DFT results

r2SCAN+rVV10 predicts that Ce(NH3)3Cl3 (space group P-1) has a formation energy of -1.00 eV/atom.